First-principles data

optB88-vdW gives KAg$_2$SbS$_3$ (space group P-1, triclinic) a calculated band-gap energy of 1.59 eV.